Calculated properties

r2SCAN run on W on Ga's site with added H near the interface of amorphous SiO2 on β-Ga2O3(-201), interface 1, 2.6 Å deep in β-Ga₂O₃ (remark: one site in one model; this method missed its lab check) finished: d(O-H), q = +3 = 1.011 Å, harmonic O-H bond-stretching frequency, q = +3 = 2834 1/cm, anharmonic O-H stretch wavenumber, charge state +3 = 2344 1/cm, harmonic O–D stretching frequency, charge state +3 = 2063 1/cm, anharmonically corrected O-D stretch wavenumber for charge state +3 = 1816 1/cm
r2SCAN run on an O vacancy with added H near the interface of amorphous ZrO2 on amorphous Al2O3, 0.1 Å into the amorphous Al2O3 from interface 1 (remark: one site in one model; the passivant doesn't stay bonded at the defect; this method missed its lab check) finished: d(O-H), q = +3 = 0.971 Å, harmonic O-H bond-stretching frequency, q = +3 = 3641 1/cm, anharmonic O-H stretch wavenumber, charge state +3 = 3442 1/cm, harmonic O–D stretching frequency, charge state +3 = 2651 1/cm, anharmonically corrected O-D stretch wavenumber for charge state +3 = 2545 1/cm
r2SCAN run on O-site N with added H close to the a-HfO₂/a-InGa₃Zn₂O₈ interface, 2.3 Å from interface 1 on the amorphous InGa₃Zn₂O₈ side (remark: one site in one model; the passivant doesn't stay bonded at the defect; its depth differs with its charge; this method missed its lab check) finished: d(O-H), q = +5 = 0.983 Å, harmonic O-H bond-stretching frequency, q = +5 = 3284 1/cm, anharmonic O-H stretch wavenumber, charge state +5 = 2935 1/cm, harmonic O–D stretching frequency, charge state +5 = 2391 1/cm, anharmonically corrected O-D stretch wavenumber for charge state +5 = 2209 1/cm
r2SCAN run on an O vacancy with added 2 H near the interface of Al2O3 on GaN(0001), 0.8 Å into the amorphous Al2O3 from interface 1, the Ga face, (0001), of GaN against Al2O3 (remark: one site in one model; this method missed its lab check) finished: d(O-H), q = +2 = 0.980 Å, harmonic O-H bond-stretching frequency, q = +2 = 3474 1/cm, anharmonic O-H stretch wavenumber, charge state +2 = 3251 1/cm, harmonic O–D stretching frequency, charge state +2 = 2529 1/cm, anharmonically corrected O-D stretch wavenumber for charge state +2 = 2411 1/cm